DFT results

According to r2SCAN, V$_2$YSr$_3$O$_8$ [P4mm] (remark: the magnetic order is undecided) has a net magnetic moment of 0.0 μB/atom.

At the r2SCAN level, BeIrOsTa [F$\bar{4}$3m] shows a volume of 14 Å³/atom.

According to r2SCAN+U, LaFeMoO6 [C2/m] has a net magnetic moment of 0.0 μB/atom.

According to PBEsol, Ni$_3$V$_2$Si [R$\bar{3}$m] (compare: mixture) has a volume in PBEsol of 11.45 Å³ per atom, a formation energy in PBEsol of -0.410 eV per atom and a largest moment on an atom in PBEsol of 0.77 μB.